Formula; Space group; Case; experiment; Theory; Theoretical energy band gap [eV]
SbP3; R3; -; -; OFR2; 0.81
Rb2NaCrI6; P-3m1; -; -; r2SCAN0; 2.80
Al4Ge4Te3S; Pm; on the lattice of Ga4Ge4Te3S; -; HSE12; 1.45
In2PAs; Pm; +1.5% biaxial strain in the (100) plane; -; HSE06; 0.70
zinc metagermanate ilmenite; -; under +2.25% shear between [0001] and [1-100]; -; HSE06; 4.41
GeBiSe3; No. 148; -; -; evGW@r2SCAN; 1.31
rutile VO2; P42/mnm; +1.5% shear strain between [110] and [001]; unstrained VO2 (P21/c): optical gap 0.6 eV (threshold of d-d transitions, optical absorption); vdW-DF; 0.00
CrPt2Zn; No. 123; -; -; BEEF-vdW; 0.00